Calculated properties

| crystal | symmetry | case | functional | mean nearest-neighbour (NN) spacing [Å] | geometric slab thickness excluding atomic radii [Å] | shortest interatomic distance d_min [Å] |
|---|---|---|---|---|---|---|
| Pd-Au compound PdAu₂ | I4/mmm, no. 139 | (001) slab, 5.9-Å-thick slab | GGA-PBE | 2.827 | 3.820 | 2.827 |